With DFT (LDA), we obtain for monoclinic TaMnAu₆ in C2/m, #12 a net moment of 0.52 μB per atom.

Calculations on tetragonal Pt₃Ni₄Cu in I4/mmm, #139 (under an applied pressure of 5 GPa) with AM05+SOC yield a density of states within about 0.2 eV of the Fermi level of 1.576 states/eV per atom, a largest spin moment on one atom of 0.421 μB and a largest orbital moment on one atom, in size of 0.068 μB.

With HSEsol, we obtain for HfNb4 in C2/m a calculated band gap of 0.00 eV.

With DFT-PBEsol, we obtain for NbWMn4 in P-3m1 a lowest optical phonon at the zone centre (negative if imaginary) of 91.12 cm⁻¹.

Calculations on tetragonal NiCo₃ in P4/mmm, #123 with DFT-r2SCAN yield a density of states within about 0.2 eV of the Fermi level of 0.892 states/eV per atom, a spin polarisation near the Fermi level of -68.15 % and a largest spin moment on one atom of 1.991 μB.

Calculations on tetragonal V₄Mo₃ in I4/mmm, #139 with DFT-r2SCAN yield a lattice constant a of 3.057 Å, a lattice constant c of 21.32 Å, a density of 8.195 g/cm³ and a mean distance to the nearest neighbour of 2.636 Å.

Calculations on tetragonal Cu₅WSi₄ in P4/mmm, #123 with DFT-HSE06 (remark: doubtful) yield a density of states within about 0.2 eV of the Fermi level of 0.324 states/eV per atom.

Calculations on orthorhombic CoNiAl₂ in Pmma, #51 (+2% biaxial strain parallel to (010)) with MN15-L yield a density of states within about 0.2 eV of the Fermi level of 0.479 states/eV per atom.

Calculations on monoclinic SrSnSb₂O₈ in C2/m, #12 with DFT-PBEsol yield a mean electron mass of 0.32 electron masses.

Calculations on Sr2RuZnO6 in I4/m with DFT-r2SCAN yield a volume of 12.2 Å³ per atom.

Calculations on tetragonal RhPdNi₂Ge₂ in P4mm, #99 with DFT-r2SCAN yield a calculated band gap of 0.00 eV.

With GW (G0W0 from HSE06), we obtain for monoclinic Al₂SeSCl₂ in Pm, #6 (ε_[010] = -2.4%, uniaxial) a calculated smallest direct gap of 6.025 eV and a median energy of the optical transitions of 10.02 eV.

Calculations on orthorhombic Ni₂AgIr₄ in Imm2, #44 with DFT-r2SCAN yield a volume of 13.8 Å³ per atom.

With rev-vdW-DF2, we obtain for monoclinic TiMn₂S₆ in C2/m, #12 (under an applied pressure of 1 GPa) a calculated band gap of 0.00 eV.

With DFT-HSE06, we obtain for CoPdNi2Si4 in Pm (-3% biaxial strain in the (001) plane) a calculated band gap of 0.00 eV.

With optB88-vdW, we obtain for orthorhombic Ta₂MoO₈ in Cmm2, #35 (under an applied pressure of 15 GPa) a volume of 13.0 Å³ per atom.